formula; symmetry; system; functional; remark; result; experiment
TiNb2Mo5; I4/mmm; V substituting for Ti, 1 in 4; BEEF-vdW; -; density of states within about 0.4 eV of the Fermi energy 0.752 states/eV per atom; -
orthorhombic V-Pt-Ni compound VPt5Ni6(001) surface; Immm; slab thickness = 5.6 Å; DFT-PBEsol; -; magnetic moment per atom 0.24 Bohr magnetons per atom; -
tetragonal Ba-Sr-In compound BaSr2In3; P4/mmm; -; DFT-PBEsol; -; formation enthalpy -0.45 eV atom⁻¹; -
rhombohedral Ga4AlAs4Sb; R3m; neutral v(As) defect (site 2 of 4), 30-atom cell, chemical potentials of the pure elements; DFT (LDA); doubtful: it includes the strain energy of another functional's geometry; defect formation energy 4.11 eV; -
tetragonal calcium hafnium vanadium oxide CaHfV2O8(100) surface; I-4m2; slab thickness = 7.0 Å; DFT-r2SCAN; -; specific surface energy 0.52 J/m2; -
WPd5Cu4; P4/mmm; (101) surface, 11.0 Å film; HISS; -; calculated bandgap 0.00 eV; -
ilmenite-type ZnTiO3; R-3; -; DFT-r2SCAN; -; "calculated largest gap near EF 3.459 eV; calculated energy gap between occupied and unoccupied states 3.459 eV"; band gap = 3.1 eV
trigonal tin telluride SnTe2(0001) surface; P-3m1; slab thickness = 11.3 Å; optPBE-vdW; -; density of states within about 0.2 eV of the Fermi energy 0.565 states/eV per atom; -
PbGe2Br6; C2/m; sheet, 3 layers; r2SCAN+rVV10; -; cleavage energy 0.20 J/m2; -
monoclinic Sn2TeSeO10; C2; -; DFT-r2SCAN; -; "median optical excitation energy 8.636 eV; energy of mixing ΔE_mix (reference states: SnSeO5 and SnTeO5, both in space group C2/c) 7.277 meV per atom"; -
cubic aluminum antimonide AlSb; Pa-3; Cd(Al) defect, 1 in every 16 substituted; DFT-r2SCAN; -; "calculated largest gap near EF 0.230 eV; calculated energy gap between occupied and unoccupied states 0.000 eV"; undoped AlSb (sphalerite, F-43m): band gap = 1.6 eV (298 K)
rhombohedral indium gallium aluminum arsenide InGa5AlAs7; R3m; neutral v(Ga) defect (site 1 of 5), 42-atom simulation cell; DFT-r2SCAN; doubtful: the moment doesn't fit the electron count, so bands are partly filled on this k-mesh; "total spin magnetic moment of the cell 1.632 μ_B; maximum atom-resolved spin moment 0.225 μ_B"; -
tetragonal strontium tin oxide Sr2SnO4; P42/ncm; P(Sn) defect, 1 in every 4 substituted; r2SCAN+D3(BJ); doubtful; "total spin magnetic moment of the cell 0.374 μ_B; maximum atom-resolved spin moment 0.076 μ_B"; -
monoclinic strontium calcium zirconium oxide Sr3CaZr4O12; Pm; -; DD-r2SCANH; -; calculated bandgap 6.19 eV; -
tetragonal cesium lithium iodide CsLiI2; P4/nmm; -; PBEsol+SOC; without LO-TO splitting; highest phonon wavenumber at q = 0 (without LO–TO splitting) 326 cm^-1; -
3C-SiC; -; Fe(Si) defect, 1 in every 27 substituted; DFT-r2SCAN; -; "unit-cell parameter a 4.358 Å; mean distance between the dopant and its 4 nearest neighbours 1.898 Å; volumetric strain based on volume per atom 0.119 %"; -
SrCaBi2O6; R3; -; DFT-PBEsol; -; "crystal density 6.960 g/cm3; mean distance to the closest neighbouring atom 2.199 Å; unit-cell parameter a 6.015 Å; c-axis lattice parameter 14.65 Å; Sr–neighbour distance averaged over the 6 closest atoms 2.644 Å; Ca–neighbour distance averaged over the 6 closest atoms 2.420 Å"; -
monoclinic SnGe6Se3Te4; Cm; Al(Sn) defect, 1 in every 4 substituted; DFT-r2SCAN; doubtful: it includes the strain energy of another functional's geometry; substitution energy E_sub 0.23 eV; -
MgY3N; R-3c; (10-10) surface, 5.9 Å film; r2SCAN+D3(BJ); -; work function 2.95 eV; -
tetragonal lanthanum ruthenium germanide LaRu2Ge2; I4/mmm; -; DFT-HSE06; -; density of states within about 0.2 eV of the Fermi energy 0.324 states/eV per atom; -
Co2ZrSi2; I4/mmm; Pb substituting for Si, 1 in 10; r2SCAN+SOC; -; density of states within about 0.4 eV of the Fermi energy 0.550 states/eV per atom; -
delafossite PdCoO2; -; Sc(Co) defect, 1 in every 7 substituted; r2SCAN+rVV10; -; substitution energy E_sub -4.91 eV; -
hexagonal scandium gallium oxide Sc3GaO(10-10) surface; P63/mmc; slab thickness = 21.0 Å; DFT-r2SCAN; -; work function 3.97 eV; -
Cs2AcYS4; P2/m; As substituting for S (next to 2 Ac and 1 Y), 1 in 16; DFT-HSE06; -; "calculated largest gap near EF 1.247 eV; calculated energy gap between occupied and unoccupied states 1.168 eV; total spin magnetic moment of the cell 1 μ_B; maximum atom-resolved spin moment 0.348 μ_B"; -
orthorhombic Fr2GeP2; Ibam; Nb(Ge) defect, 25% Nb doping; optB86b-vdW; -; "total spin magnetic moment of the cell 0.960 μ_B; maximum atom-resolved spin moment 0.476 μ_B"; -
hexagonal GeI2; P63mc; nanosheet, 1 monolayer; HSE06+BSE; -; "binding energy E_bind of the lowest momentum-direct exciton 0.714 eV; energy of the lowest optically active exciton 2.551 eV"; -
cesium sodium titanium chloride Cs2NaTiCl6; -; slab cut parallel to the (110) plane, ≈11 Å thick, Cl → F substitution at the outermost Cl sites; DFT-r2SCAN; -; IP 3.79 eV; -
MgAuSb; F-43m; -; SevenNet-l3i5 (machine-learned potential); -; "Hill shear modulus 13.78 GPa; Young's modulus (Voigt–Reuss–Hill average) 38.81 GPa; stiffness matrix element C11 85.09 GPa; stiffness matrix element C12 62.82 GPa; stiffness matrix element C44 15.90 GPa; ν_VRH 0.408"; -
monoclinic Nb-Ru compound Nb5Ru; C2/m; Mo(Nb) defect (site 1 of 3), 1 in every 20 substituted; DFT-r2SCAN; -; density of states within about 0.4 eV of the Fermi energy 0.774 states/eV per atom; -
MgPbBr4; P2/m; sheet, 1 layer; HSE06+D3; -; E_vac − E_CBM 3.34 eV; -
L21 Ni2CuSn; -; -; DFT-PBEsol; -; density of states within about 0.4 eV of the Fermi energy 0.575 states/eV per atom; -
tetragonal Cu2SiSe4(101) surface; I-42m; slab thickness = 4.7 Å; PET-OMat-S (machine-learned potential); -; specific surface energy 0.22 J/m2; -